Calculated properties

Within SCAN+rVV10, a selenium-for-sulfur substitution in silver thioarsenate in I-42m (on 1 of 32 sublattice sites) (remark: doubtful: it includes the strain energy of another functional's geometry) is found to have a substitution energy of 0.26 eV.